DFT results

* Ir(EtCp)(CO)2 adsorbed on Ir(111): rev-vdW-DF2 adsorption-induced change in zero-point energy -0.07 eV, net Bader charge of the adsorbate -0.17 e, adsorption-induced work function change at a coverage of one adsorbate per 1.61 nm² -0.55 eV, upper end of the adsorbate's harmonic vibrational spectrum 3028 cm⁻¹
* solid C8H12Ge (SMILES C=[CH][Ge]([CH]=C)([CH]=C)[CH]=C), molecular crystal, space group Pbca, 8 formula units per primitive cell, hypothetical packing copied from the Si analogue: r2SCAN-D4//rev-vdW-DF2 (remark: the same calculation in rev-vdW-DF2 missed its lab check on differences between like compounds) static sublimation energy without vibrational contributions 66.1 kJ/mol, estimated sublimation enthalpy ΔH_sub at 298 K (static ΔE_sub − 2RT) 61.1 kJ/mol, static sublimation energy (D4 dispersion term only) 42.3 kJ/mol
* amorphous Al₂O₃ film surface carrying 7.2 fluorine atoms per nm², reaction AlI3* → Al vacancy + AlI3(g) at a top Al atom (originally bonded to 2 O and 2 F), surface area of 1.11 nm² per cell: rev-vdW-DF2//r2SCAN+rVV10 (remark: not checked against measurements; a state may be metastable; one patch of a glass that a learned potential made; the surface is metastable, as it has a lower form) energy to desorb the etch product 1.64 eV
* Co(0001) (clean surface), reaction HfCp(NMe2)3 → C11H22HfN3* + H* (by C-H scission; HfCp(NMe2)3 = (cyclopentadienyl)tris(dimethylamido)hafnium), A = 0.84 nm² per cell: r2SCAN+rVV10 (remark: not checked against measurements) reaction energy before product desorption, relative to the separated reactants -1.78 eV